DFT results

formula	space group	system	lab value	functional	result
Ag	-	slab model of the (0001) surface, thickness of about 14 Å, with substitution of the outermost Ag by Fe	-	LDA	average DOS within approximately ±0.2 eV of the Fermi level 1.139 states/eV per atom; spin polarization near the Fermi level -70.47 %
TaSn2S3Se3	-	arsenic at the sulfur position (AsS) (site 1 of 3) in a sheet, substituted fraction x = 1/9	-	GGA-PBE	cell length a 3.679 Å; b 19.95 Å; thickness excluding van der Waals radii 3.537 Å; average distance from the dopant site to its 3 nearest neighbors 2.643 Å; per-atom area change ΔA/A0 0.116 %
IrCoSi2	P21	(1 0 0) surface, 9.1 Å thick	-	revPBE	work function 4.5 eV
SrMgCuSb2	P3m1	-	-	PET-OMAD-S (machine-learned potential)	E_f -0.5 eV atom⁻¹
InSb	-	(1 1 0) surface, 6.9 Å thick	electron affinity = 4.59 eV (single crystal, (110) face, photoelectric threshold minus gap)	WC	CBM depth below vacuum 4.3 eV
SiSe2	I-42d	(1 1 0) surface, 6.3 Å thick	-	HSE06@PBE	ionization potential (IP) 6.8 eV
wurtzite CdSe	P63mc	neutral Cd vacancy, 36-atom cell, Cd-rich	-	RPBE	defect formation energy 3.3 eV
InGaO3	R3c	neutral vacancy on the gallium sublattice (VGa), calculated in a cell of 40 atoms	-	GGA-PBEsol	net spin magnetic moment per cell 2.999 Bohr magnetons; highest spin magnetic moment among all atomic sites 0.327 Bohr magnetons
β-Ga2Se3	-	(0 1 0) surface, 6.0 Å thick	-	GGA-PBE	surface energy γ 0.3 J m⁻²
Cd2Hg2ZnTe5	R3m	antimony at the tellurium position (SbTe) (site 1 of 5), 20% Sb doping	-	GGA-PBEsol	calculated occupied-unoccupied gap 0.000 eV
SnSi4CGe4	Cm	neutral Si-on-Ge antisite (site 2 of 4), 30-atom cell	-	revTPSS	average DOS within approximately ±0.4 eV of the Fermi level 0.109 states/eV per atom
InGaAl2N4	I-4	(1 0 0) surface, 9.1 Å thick	-	HSEsol	calculated direct band gap 1.240 eV